## Zn3ScAlO6 (space group No. 160)
r²SCAN results
mean on-site interatomic force constant (IFC) for Zn: 183 N/m
mean on-site interatomic force constant (IFC) for Sc: 245 N/m
mean on-site interatomic force constant (IFC) for Al: 331 N/m
mean on-site interatomic force constant (IFC) for O: 222 N/m

## KN5 (space group Pnma)
r²SCAN results
mean on-site interatomic force constant (IFC) for K: 34 N/m
mean on-site interatomic force constant (IFC) for N: 579 N/m

## cubic gallium arsenide
r²SCAN results
max. EO coefficient r_ij: 2.66 pm/V
maximum electro-optic figure of merit n³r: 106 pm/V
largest n³r divided by the dielectric constant along the field: 7.77 pm/V
refractive index: 3.41
lab value: refractive index 3.27 (infrared)

## ZnAlPSe (space group No. 160)
r²SCAN results
rms displacement of Se along c at 298 K: 0.084 Å
rms displacement of Se perpendicular to c at 298 K: 0.092 Å

## ThAl4C4 (space group No. 87)
r²SCAN results
orientationally averaged clamped-ion permittivity: 11.62

## La3Y13O24 (space group No. 5), T/K = 300
r²SCAN results
intragranular κ_lat along the a axis (grain size 100 nm): 4.1 W/mK
lattice thermal conductivity κ_L of an individual 100 nm crystallite along the b axis: 3.9 W/mK
single-grain lattice thermal conductivity κ_l (c axis, 100 nm grain): 4.2 W/mK

## CaMgGeO4 (space group Pnma)
r²SCAN results
ε_∞: 2.97
ionic permittivity: 4.50
refractive index: 1.72
optical anisotropy Δn: 0.040
reflectivity below the band gap: 0.071
electronic polarizability α_e: 8.48 Å³ per formula unit

## La2PdO4 (space group P4/ncc)
r²SCAN results
frequency of the highest phonon mode: 566 cm⁻¹
highest zone-center longitudinal optical phonon frequency: 562 cm⁻¹
mean vibrational frequency: 278 cm⁻¹
Debye temperature θ_D from the average phonon frequency: 533 K
largest gap in the vibrational density of states (VDOS): 19 cm⁻¹
phonon zero-point energy E_ZP: 51.7 meV per atom

## GdMoN3 (space group No. 15), T/K = 600
r²SCAN results
frequency at which the normalised accumulated lattice thermal conductivity reaches 50%: 49 cm⁻¹
frequency at which the normalised accumulated lattice thermal conductivity reaches 90%: 211 cm⁻¹

## BaGaAsO (space group P63mc), at 600 K
r²SCAN results
percentage ratio of third-order to harmonic forces under classical thermal sampling: 29
four-phonon share of heat-carrying phonon scattering in per cent: 14
percentage contribution of tunneling to thermal conductivity: 3

## magnesium hafnate (MgHfO3) (space group No. 148)
r²SCAN results
constant-volume specific heat capacity at 298 K: 0.378 J/g·K

## Sr2MgH6 (space group No. 164)
r²SCAN results
remark: has imaginary modes
minimum phonon frequency (negative if imaginary): -215 cm⁻¹
frequency of the highest phonon mode: 1332 cm⁻¹

## M-europium orthotantalate, T/K = 600
r²SCAN results
frequency at 50% cumulative lattice thermal conductivity for 100 nm grains: 81 cm⁻¹
frequency at 90% cumulative lattice thermal conductivity for 100 nm grains: 404 cm⁻¹

## fergusonite thulium niobate, T/K = 600
r²SCAN results
percentage ratio of third-order to harmonic forces under classical thermal sampling: 20
four-phonon share of heat-carrying phonon scattering in per cent: 14
percentage contribution of tunneling to thermal conductivity: 22

## FeHfSbO6 (space group P42nm)
r2SCAN+U results
rms vibrational amplitude of iron along a single axis at T = 0 K: 0.039 Å
rms vibrational amplitude of hafnium along a single axis at T = 0 K: 0.028 Å
rms vibrational amplitude of antimony along a single axis at T = 0 K: 0.028 Å
rms vibrational amplitude of oxygen along a single axis at T = 0 K: 0.053 Å

## HfTeSe4 (space group No. 12)
HSE results
ε_∞: 13.4
refractive index: 3.66
optical anisotropy Δn: 1.528
reflectivity below the band gap: 0.326
electronic polarizability α_e: 30.8 Å³ per formula unit

## Li2TeO4 (space group P4122), electrons
r2SCAN+SOC results
Seebeck coefficient S at T = 600 K and doping concentration 1e+18 cm⁻³: -525 uV/K
Seebeck coefficient S at T = 600 K and doping concentration 1e+19 cm⁻³: -328 uV/K
Seebeck coefficient S at T = 600 K and doping concentration 1e+20 cm⁻³: -149 uV/K
Seebeck coefficient S at T = 600 K and doping concentration 1e+21 cm⁻³: -40 uV/K

## NiTa2Te2O10 (space group No. 2), T/K = 600
r2SCAN+U results
intragranular κ_lat along the a axis (grain size 100 nm): 1.9 W/mK
lattice thermal conductivity κ_L of an individual 100 nm crystallite along the b axis: 2.1 W/mK
single-grain lattice thermal conductivity κ_l (c axis, 100 nm grain): 2.5 W/mK

## TaRuAs (space group No. 216)
HSE results
ε_∞: 16.4
refractive index: 4.05
optical anisotropy Δn: 0.000
reflectivity below the band gap: 0.365
electronic polarizability α_e: 10.4 Å³ per formula unit

## Ba5Bi2O2 (space group No. 123)
r2SCAN+SOC results
remark: The undoped crystal's own electrons and holes change the coefficient by 10 μV/K or more up to 10¹⁸ per cm³ at 300 K, up to 10¹⁹ at 600 K and up to 10¹⁹ at 900 K, and the second set's often at heavier doping and lower temperature too. Those values hang on the gap, and on giving electrons and holes the same relaxation time. r2SCAN usually makes a gap too narrow. HSE06 gives these bands a gap of 0.16 eV
carrier concentration n = p in the undoped material at room temperature: 1.1e+18 per cm³
carrier concentration n = p in the undoped material at 600 K: 5.2e+18 per cm³
carrier concentration n = p in the undoped material at 900 K: 1.4e+19 per cm³

## Cs2PtH6 (space group Fm-3m)
r²SCAN results
rms vibrational amplitude of cesium along a single axis at T = 298 K: 0.177 Å
rms vibrational amplitude of platinum along a single axis at T = 298 K: 0.155 Å
rms vibrational amplitude of hydrogen along a single axis at T = 298 K: 0.220 Å

## SrGa4O7 (space group No. 15), T/K = 600
r²SCAN results
median mean free path of heat carriers: 15 nm
median v_g of heat-carrying phonons: 2.6 km s⁻¹
median lifetime of heat-carrying phonons: 4.7 ps

## Ca2PtGaO6 (space group No. 14)
r²SCAN results
remark: without LO-TO splitting
highest phonon wavenumber at q = 0 (without LO–TO splitting): 711 cm⁻¹

## TiAl2 (space group No. 65)
r²SCAN results
rms displacement of Ti along the a axis at 298 K: 0.065 Å
r.m.s. amplitude of vibration of titanium parallel to the b axis at 298 K: 0.062 Å
rms displacement of Ti along c at 298 K: 0.066 Å
rms displacement of Al along the a axis at 298 K: 0.071 Å
r.m.s. amplitude of vibration of aluminum parallel to the b axis at 298 K: 0.072 Å
rms displacement of Al along c at 298 K: 0.072 Å